{"compound": "Zr3Si3N8", "space_group": "P-6", "system": "(0001)-plane biaxial strain: +0.8%", "method": "PBE", "volume per atom [Å^3/atom]": 14.0}